Computed values

Ti3Sb (Cmcm, No. 63) by WC (remark: doubtful: it includes the strain energy of another functional's geometry) → formation energy -0.38 eV/atom
Co4N3 (I4/mmm, No. 139) by DFT-PBEsol (remark: doubtful) → formation energy 0.12 eV/atom
MgAg2ZrSe4 (I-4, No. 82), +1.2% biaxial strain in the (001) plane by hybrid DFT (HSE06) → calculated band-gap energy 2.57 eV
Nb2SeS (Fmm2, No. 42) by DFT-PBEsol → formation energy -0.85 eV/atom
GePb10C3 (R3m, No. 160) by DFT (LDA) (remark: doubtful: it includes the strain energy of another functional's geometry) → formation energy 0.93 eV/atom
YSO (P1, No. 1), Cm order with 64% unlike pairs by DFT (r2SCAN) → calculated band-gap energy 2.70 eV
Na2Li2CaBi2 (R-3m, No. 166) by r2SCAN+SOC → hole effective mass mh* harmonically averaged over directions 0.100 m_0
Ca3Mg6Sb2NAs3 (P31m) by hybrid DFT (HSE06) → V/N 24.1 Å^3/atom